With SevenNet-l3i5 (machine-learned potential), we obtain for Ir2Ti2SiGe (Pmn2_1, no. 31) a mixing enthalpy with respect to Pnma TiIrSi and Pnma TiIrGe of 2.151 meV/atom.